First-principles data

Crystal, Space group, Method, Remark, Result
PdTeI4, P2_1/c, optB86b-vdW, -, formation energy per atom -0.08 eV atom⁻¹
Ga3V2Ta3C, P6_3/mcm, PBE, -, net magnetization 0.00 μB/atom
CrMn3O8, C2/m, r2SCAN+U, -, atomic volume 9.3 Å3/atom
Al2AcGe2, I4/mmm, r2SCAN, -, atomic volume 22.0 Å3/atom
RbMgFeF6, Imma, r2SCAN+U, -, density ρ 3.41 g cm⁻³
FeRa3O5, Ibam, r2SCAN, -, energy cost of O2 loss 5.44 eV per molecule; mass loss as O2 in the first decomposition step 1.0 %
Al2Pd5La, I4/mmm, PBE, -, formation energy per atom -0.88 eV atom⁻¹
PbF4 (lead tetrafluoride), I4/mmm, r2SCANh, -, computed energy gap 3.79 eV
BiPbCs, C2/c, r2SCAN, -, density ρ 5.11 g cm⁻³; cohesive energy (E_coh) 2.25 eV atom⁻¹
Al2PdSr, Cmcm, r2SCAN, -, density ρ 4.57 g cm⁻³; E_compound − E_competing phases -39 meV per atom; cohesive energy (E_coh) 3.93 eV atom⁻¹; DOS(EF) 0.42 per eV per atom
Nd2Fe14Co3C3, R-3m, r2SCAN, -, density ρ 7.58 g cm⁻³; E_compound − E_competing phases 112 meV per atom; DOS(EF) 0.55 per eV per atom
CuTlS, P4/nmm, r2SCAN+rVV10, -, E_compound − E_competing phases 19 meV per atom
USiS, P4/nmm, r2SCAN, the magnetic order is undecided, net magnetization 0.00 μB/atom
Ba3Li4As4, Immm, HSE06, -, computed energy gap 0.53 eV
BaMnO2, P21/c, r2SCAN+U, -, net magnetization 0.00 μB/atom
PdCrCl6, P2/c, PBEsol+DMFT at 600 K, -, share of the density of states projected onto magnetic ions at the poorer edge of that gap 39 %
MnPtP, Pnma, r2SCAN, -, formation energy per atom -0.53 eV atom⁻¹
V2NaO5F, I2_12_12_1, HSE06, -, computed energy gap 2.99 eV
Mo2MnO4, I4_1/amd, r2SCAN+U+rVV10, -, computed smallest direct gap 2.70 eV
CeOsZn11, C2/m, PBE, -, density ρ 8.32 g cm⁻³; E_compound − E_competing phases 54 meV per atom; cohesive energy (E_coh) 2.05 eV atom⁻¹; DOS(EF) 0.79 per eV per atom
TlBC4N4 (thallium tetracyanoborate), I4_1/a, r2SCAN, -, formation energy per atom 0.21 eV atom⁻¹
AlTi3O, Pm-3m, r2SCAN, -, net magnetization 0.28 μB/atom
SrCs2Br2Cl2, I2_12_12_1, r2SCAN+rVV10, -, net magnetization 0.00 μB/atom
HgRbF4, Cmmm, HSE06, -, maximum local moment m_max 0.35 μB; volume magnetization μ0M 0.00 T; FM stabilisation energy against the most favourable competing order -14 meV per magnetic atom